First-principles data

## CoTeMoO6 [P21212]
rVV10 results
remark: not the ground state; doubtful
CBM effective mass: 7.24 m0

## Sc3ZnAl3Ge2 [P31m, no. 157], neutral native Sc interstitial, 27-site supercell
rev-vdW-DF2 results
density of states within about 0.4 eV of the Fermi energy: 0.546 states/eV per atom

## AuCoO2 [R-3m, no. 166]
r2SCAN results
mean atomic volume: 11 Å3/atom

## YIr2B2 [Fddd], (010) surface, 9.2 Å film
HSE12 results
WF: 4.7 eV

## Hf2GaN [R3m, no. 160]
r2SCAN+D3(BJ)-ATM results
density of states within about 0.2 eV of the Fermi energy: 0.326 states/eV per atom
average Fermi velocity: 5.602 10⁵ m/s

## Sr4CaS5 [I4/mmm, no. 139], neutral H interstitial, 30-site supercell
DSH results
remark: doubtful
calculated max. energy gap near E_F: 2.417 eV

## Ca3CrN3 [Cmcm, no. 63], neutral Ca-site vacancy (site 1 of 2), 28-site supercell
TASK results
remark: doubtful: differences from other cells or methods may come from unequal k-meshes, smearings or other settings
largest on-site spin moment: 0.991 Bohr magnetons

## PbO2 [Pnma], S substituting for O (4-fold site), 12.5% S
OFR2 results
remark: doubtful: the average over energy may be far from the value at the Fermi level itself, and can even change the other way
density of states within about 0.4 eV of the Fermi energy: 0.173 states/eV per atom

## CaGaI3 [C2/m, no. 12], neutral Ga-site vacancy, 30-atom host supercell, chemical potentials taken from the elemental phases
PBEsol results
E_f: 0.8 eV

## MgTi4Rh5 [P4/mmm, no. 123]
r2SCAN results
E_f: -0.8 eV/atom

## GaAl6P6As [R3m, no. 160], neutral Al-site vacancy (site 3 of 6), 42-atom host supercell, chemical potentials taken from the elemental phases
PBEsol results
remark: doubtful
E_f: 5.0 eV

## Sr2Pt3GaSi4 [P-4m2, no. 115], neutral Ga-on-Si antisite defect (site 2 of 3), 30-site supercell
r2SCAN results
density of states within about 0.4 eV of the Fermi energy: 0.362 states/eV per atom

## BaIr2In5 [Immm, no. 71]
r2SCAN results
mean atomic volume: 24 Å3/atom

## Ti4InC2P [P-6m2, no. 187], (11-20) slab, 4.7 Å thick film
PBEsol results
WF: 3.9 eV

## CaPb2Br6, neutral Pb-on-Br antisite defect (next to 3 Pb) in a sheet, 27-site supercell
HISS results
remark: doubtful
ionisation energy: 5.9 eV

## Cd8S5SeTe2 [Pmm2, no. 25], Cu on the Cd site (site 1 of 6), 1 in every 16 substituted
HSE06 results
remark: doubtful: it includes the strain energy of another functional's geometry
substitutional energy: 1.5 eV

## 2H-tantalum diselenide, Sr on the Ta site, 1 in every 8 substituted
optB88-vdW results
remark: doubtful: the cells may differ in a second way, such as a distortion that only some of them made, so their differences needn't come from the stated change
density of states within about 0.4 eV of the Fermi energy: 0.624 states/eV per atom

## Ga3N2P [Cmc21, no. 36]
r2SCAN results
mean atomic volume: 14 Å3/atom

## Ga4N3P [Pm, no. 6], O on the N site (site 3 of 3), 1 in every 12 substituted
HSE06 results
remark: doubtful: it includes the strain energy of another functional's geometry
substitutional energy: -1.0 eV

## Sc2IrAg [Fm-3m], (110) surface, 4.6 Å film
HSE06 results
calculated electronic band gap: 0.0 eV

## Ca3La4 [I4/mmm, no. 139], (101) slab, 7.4 Å thick film
BLYP results
WF: 1.4 eV

## Pd3Te8 [R-3, no. 148], Sn on the Pd site, 1 in every 9 substituted
r2SCAN+SOC results
remark: doubtful: it includes the strain energy of another functional's geometry
substitutional energy: 1.1 eV

## Zr2TiSiO8 [Cmm2], Nb substituting for Zr (site 1 of 2), 1 in 8
PBEsol results
remark: doubtful
calculated max. energy gap near E_F: 1.577 eV

## Hf2GaAl3 [R-3m], neutral Al-on-Hf antisite, 24-atom cell
r2SCAN+SOC results
density of states within about 0.4 eV of the Fermi energy: 0.348 states/eV per atom

## Ta3NbV2N3 [P1, no. 1]
MACE-MPA-0 (machine-learned potential) results
bulk modulus K: 263 GPa

## La4Al3FeC4N4 [I-42m, no. 121]
PBEsol results
E_f: -0.5 eV/atom

## strontium orthostannate (Sr2SnO4) [P42/ncm, no. 138], Bi on the Sn site, 1 in every 4 substituted
PBEsol results
substitutional energy: 2.9 eV

## TaW3S4Se4 [Pmm2, no. 25], neutral Se-on-S antisite defect (next to 1 Ta and 2 W), 24-atom host supercell, chemical potentials taken from the elemental phases
revTPSS results
remark: doubtful: it includes the strain energy of another functional's geometry
E_f: 0.4 eV

## chalcopyrite cadmium germanium arsenide, Li on the Ge site, doped with 25% lithium
r2SCAN results
cell length c: 11.69 Å
doped-site bond distance d_avg, averaged over the 4 nearest neighbours: 2.491 Å
relative variation of the volume per atom: 0.130 %

## ZrNi2Si6 [Immm]
PBEsol results
calculated electronic band gap: 0.0 eV

## CuSn4 [P4/nbm, no. 125], (100) slab, 12.6 Å thick film
MS0 results
remark: doubtful: the cells may differ in a second way, such as a distortion that only some of them made, so their differences needn't come from the stated change
density of states within about 0.2 eV of the Fermi energy: 0.413 states/eV per atom

## MgHf2S4 [C2/m], (001) surface, 11.0 Å film
v2-sregTM results
remark: doubtful
density of states within about 0.2 eV of the Fermi energy: 0.441 states/eV per atom